Computed values

| formula | symmetry | theory | κl,avg (300 K) [W/m-K] | 300 K lattice thermal conductivity (LTC) transverse to the c axis [W/m-K] | c-axis lattice thermal conductivity at 300 K [W/m-K] | isotropic average of the lattice thermal conductivity tensor at 300 K in the absence of isotopic disorder [W/m-K] |
|---|---|---|---|---|---|---|
| ordered Sc₀.₅Al₀.₅N | P-4m2, no. 115 | PET-MAD-S 1.6 (machine-learned potential) | 90.23 | 101.4 | 68.00 | 90.30 |